According to HSE03, the (010) surface of hafnium sulfide (Hf2S3) (C2/m, No. 12) (film thickness 10.6 Å) has a density of states within about 0.2 eV of the Fermi level of 0.385 states/eV per atom. According to MACE-MPA-0+D3(BJ) (machine-learned potential), a 2D sheet of TaNaOCl4 (C2/m, No. 12) (thickness of 2 layers) (remark: doubtful: the cells may differ in a second way, such as a distortion that only some of them made, so their differences needn't come from the stated change) has a cleavage energy of 0.1 J/m2. At the rSCAN level, a neutral tin antisite on the bismuth site in Au-In-Sn-Bi compound Au2In2SnBi (R3m, No. 160) (24-atom supercell, elemental reference states) (remark: doubtful: it includes the strain energy of another functional's geometry) shows a formation energy of -0.2 eV. At the DFT (r2SCAN) level, tellurium on the selenium site (3-fold site) in a sheet of SbSe2 (sublattice concentration 1/48) shows an electron affinity of 3.9 eV. According to DFT (PBEsol), palladium on the copper site in Co-Ni-Cu compound Co4NiCu (P-6, No. 174) (sublattice concentration 1/6) has a lattice constant a of 4.276 Å, a lattice constant c of 4.032 Å, a mean distance from the doped site to its 12 nearest neighbours of 2.502 Å and a change in volume per atom of 1.099 %. At the DFT (r2SCAN) level, a thin (010)-oriented layer of NiHf2GeSi (film thickness ~8 Å, plane indexed on the ordered lattice, V replacing the outermost Ge atoms) shows a calculated band gap of 0.0 eV. According to DFT (r2SCAN), a thin (001)-oriented layer of Co-Ni compound Co2Ni (slab thickness ca. 10 Å, Miller indices {100} referred to the underlying cubic lattice) has a density of states within about 0.2 eV of the Fermi level of 0.823 states/eV per atom and a largest spin moment on one atom of 2.009 μB. According to DFT (PBEsol), the (110) surface of W-Mo-Co compound WMo2Co2 (I4mm, No. 107) (film thickness 8.8 Å) has a magnetic moment of 0.0 μB/atom. According to r2SCAN+D4, the (110) surface of francium thallium chloride (FrTlCl3) (Fm-3m, No. 225) (film thickness 15.6 Å) has a surface energy of 0.2 J/m2. At the PBEsol+DMFT level, the Hf-Mn-Fe compound Hf5Mn4Fe (P4/mmm, No. 123) shows a largest lasting moment of a d shell in the paramagnet of 1.478 μB, a largest instantaneous moment of a d shell of 2.410 μB and a mass enhancement of the quasiparticles of 2.333. At the OFR2 level, a neutral ruthenium vacancy (next to 6 Hf and 2 Zr) in Hf-Zr-Ru compound Hf3ZrRu4 (Pmmm, No. 47) (cell size N_atoms = 32) shows a density of states within about 0.4 eV of the Fermi level of 0.307 states/eV per atom. According to r2SCAN+D3(BJ), a 2D sheet of Mo3W2S4Se6 (Cm, No. 8) (layer count 1) has a cleavage energy of 0.4 J/m2. According to r2SCAN+rVV10, MgCdZn2Te4 (R3m) has a calculated widest gap near the Fermi level of 1.434 eV and a calculated gap between filled and empty levels of 1.434 eV. At the DFT (r2SCAN) level, rhenium on the zirconium site in zirconium sulfide (ZrS) (P4/nmm, No. 129) (sublattice concentration 1/16) shows a density of states within about 0.4 eV of the Fermi level of 0.460 states/eV per atom. At the DFT (PBEsol) level, vanadium on the zirconium site in Zr-Ag compound Zr2Ag3 (I4/mmm, No. 139) (sublattice concentration 1/10) shows a substitution energy of 1.3 eV. According to DFT (r2SCAN), the (11-20) surface of KO3Br (R3m, No. 160) (film thickness 8.9 Å) has an ionization potential of 6.9 eV.